Calculated properties

At the r2SCAN + T-matrix level, Y_Ge in diamond-cubic Ge [Fd-3m] (charge state +1, Y relaxed off-center) (remark: not checked against measurements; rough, as an atom is too loosely held to be harmonic; sensitive to a small gap between the defect's levels) shows a phonon-scattering resonance frequency f_res of 0.90 THz.
At the r2SCAN + T-matrix level, In_C in 4H-SiC [P6_3mc] (4H, C(h) site, charge state +1, 2 unpaired electrons) (remark: not checked against measurements; the defect's scattering is probably a little low; a weak resonance can come from the cell's size; leaves out scattering by the defect's spin or reorientation) shows a phonon-scattering resonance frequency f_res of 3.1 THz.